Calculated properties

- Bi2OF4 (C2/c, no. 15): hybrid DFT (HSE06) theoretical minimum direct band gap 5.83 eV
- chalcopyrite NaPN2: hybrid DFT (HSE06) theoretical minimum direct band gap 6.34 eV